First-principles data

Compound, Space group, Functional, Modulus of rigidity (G) [GPa], Elastic modulus (E) [GPa]
La3Ru2N6, I4/mmm, r2SCAN, 95.4, 246